DFT results

[PBEsol] 3C-SiC in F-43m, interstitial Pd, in the lowest form on its migration path (remark: not checked against measurements): relaxation volume (charge state +1, electron reservoir at the VBM) = 18.4 Å^3, relaxation volume for q = +1, E_F at the CBM = 17.8 Å^3